First-principles data

1. CuKO (space group I4/mmm): HSE birefringence at 193 nm on HSE06's bands 0.149, refractive index at 193 nm on HSE06's bands 1.39
2. As3KSi3 (space group Pbam): r²SCAN density 3.23 g/cm³, energy above competing phases -53 meV/atom, cohesive energy 3.69 eV/atom
3. B2O6SrZr (space group R-3): r²SCAN magnetic moment 0.00 μB/atom
4. KSbS2 (space group C2/c): HSE06 with spin-orbit coupling excess of the least direct gap over the band gap by HSE06 with spin-orbit coupling 0.00 eV, narrowing of HSE06's band gap by spin-orbit coupling 0.07 eV